Calculated properties

gillardite (Cl2Cu3H6NiO6), for T = 300 K
functional: r2SCAN+U
phonon frequency at 50% of cumulative κ_lat (grain size 100 nm): 71 cm⁻¹
phonon frequency at 90% of cumulative κ_lat (grain size 100 nm): 174 cm⁻¹

Ba2OSb2Zn2 (space group P6_3/mmc)
functional: r2SCAN + SOC
remark: The undoped crystal's own electrons and holes change the coefficient by 10 μV/K or more up to 10¹⁹ per cm³ at 900 K, and the second set's often at heavier doping and lower temperature too. Those values hang on the gap, and on giving electrons and holes the same relaxation time. r2SCAN usually makes a gap too narrow. HSE06 gives these bands a gap of 0.85 eV
intrinsic thermopower at 600 K: -62 μV/K
intrinsic thermopower at 900 K: -104 μV/K

Sr3Ca3TiS8 (space group R-3m)
functional: r2SCAN+rVV10
lattice vibrational free energy at 50 K: 35 meV per atom
lattice vibrational free energy at 100 K: 33 meV per atom
lattice vibrational free energy at 200 K: 17 meV per atom
lattice vibrational free energy at 298 K: -9 meV per atom
lattice vibrational free energy at 600 K: -131 meV per atom
lattice vibrational free energy at 1000 K: -352 meV per atom

alpha-titanium nitride bromide (space group Pmmn)
functional: r2SCAN+rVV10
1D u_rms(Ti) at 0 K: 0.041 Å
1D u_rms(N) at 0 K: 0.053 Å
1D u_rms(Br) at 0 K: 0.047 Å